DFT results

Q: What does r2SCAN give for BaSrMg4In2Ga2 (Amm2)?
A: The mean distance from Sr to its 16 nearest neighbours is 3.716 Å.

Task: estimate the PBEsol result for SrCaMn4P4 (Cmmm).
Answer: mean distance from Sr to its 16 nearest neighbours 3.196 Å